PBEsol run on GaB2P3 (space group P3m1), at 8 GPa (remark: without LO-TO splitting) finished: highest-frequency Γ mode without LO–TO splitting = 780 cm^-1